| formula | symmetry | theory | calculated bandgap energy [eV] |
|---|---|---|---|
| Mo3N | P-6m2, No. 187 | HISS | 0.00 |
| CdZnS2 | P-4m2, No. 115 | r2SCAN | 1.92 |